Simulation summary

PBE run on ordered Ba0.5Sr0.5F2 in No. 166, neutral missing strontium atom (VSr), 24-atom cell finished: average displacement of first-nearest-neighbor atoms away from the defect site = 0.263 Å, maximum host-atom displacement = 0.290 Å
LDA run on GaAlSb2 in Cm, neutral Al-on-Ga antisite (site 1 of 3), 36-atom cell finished: average displacement of first-nearest-neighbor atoms away from the defect site = 0.019 Å, maximum host-atom displacement = 0.023 Å
LDA run on ScZnInO4 in R3m, neutral Sc vacancy, 28-atom cell finished: average displacement of first-nearest-neighbor atoms away from the defect site = 0.169 Å, maximum host-atom displacement = 0.420 Å
PBEsol run on ordered Zr0.5Ti0.5Si2 in No. 38, neutral missing silicon atom (VSi) (site 1 of 4), 30-atom cell finished: average displacement of first-nearest-neighbor atoms away from the defect site = -0.040 Å, maximum host-atom displacement = 0.251 Å
r2SCAN run on C3 Hf2 N1 Zr2 in No. 166, neutral missing zirconium atom (VZr), 32-atom cell finished: average displacement of first-nearest-neighbor atoms away from the defect site = 0.088 Å, maximum host-atom displacement = 0.094 Å
PBEsol run on ordered Sc0.6In0.4N in No. 12, neutral indium antisite on the scandium site (InSc) (site 2 of 2), 30-atom cell finished: average displacement of first-nearest-neighbor atoms away from the defect site = 0.044 Å, maximum host-atom displacement = 0.055 Å
PBE run on ordered PbSe0.25S0.75 in No. 221, neutral missing selenium atom (VSe), 32-atom cell finished: average displacement of first-nearest-neighbor atoms away from the defect site = -0.041 Å, maximum host-atom displacement = 0.041 Å
PBEsol run on Ba2 Mg1 in No. 140, neutral missing barium atom (VBa), 24-atom cell finished: average displacement of first-nearest-neighbor atoms away from the defect site = -0.045 Å, maximum host-atom displacement = 0.457 Å
PBE run on GaAlN2 in P3m1, neutral Ga vacancy (site 2 of 2), 32-atom cell finished: average displacement of first-nearest-neighbor atoms away from the defect site = 0.181 Å, maximum host-atom displacement = 0.211 Å
r2SCAN run on Ge1 Ni1 Ru1 Si1 in No. 4, neutral missing germanium atom (VGe), 32-atom cell finished: average displacement of first-nearest-neighbor atoms away from the defect site = -0.056 Å, maximum host-atom displacement = 0.228 Å
PBEsol run on Mg1 Te3 Zn2 in No. 115, neutral missing zinc atom (VZn) (site 2 of 2), 24-atom cell finished: average displacement of first-nearest-neighbor atoms away from the defect site = -0.188 Å, maximum host-atom displacement = 0.213 Å
LDA run on Mo1 N1 in No. 194, neutral missing molybdenum atom (VMo) (site 1 of 2), 32-atom cell finished: average displacement of first-nearest-neighbor atoms away from the defect site = 0.029 Å, maximum host-atom displacement = 0.162 Å
PBEsol run on Cu1 Ni1 Zn2 in No. 47, neutral copper antisite on the nickel site (CuNi), 32-atom cell finished: average displacement of first-nearest-neighbor atoms away from the defect site = 0.013 Å, maximum host-atom displacement = 0.027 Å
PBE run on Mg2SnSiN4 in I-4, neutral Si-on-Sn antisite, 40-atom cell finished: average displacement of first-nearest-neighbor atoms away from the defect site = -0.277 Å, maximum host-atom displacement = 0.284 Å
PBEsol run on C1 Ge2 Sn3 in No. 156, neutral germanium antisite on the carbon site (GeC), 24-atom cell finished: average displacement of first-nearest-neighbor atoms away from the defect site = 0.287 Å, maximum host-atom displacement = 0.327 Å
PBEsol run on Sr2HfZrO6 in Pmna, neutral Zr-on-Hf antisite, 40-atom cell finished: average displacement of first-nearest-neighbor atoms away from the defect site = 0.010 Å, maximum host-atom displacement = 0.015 Å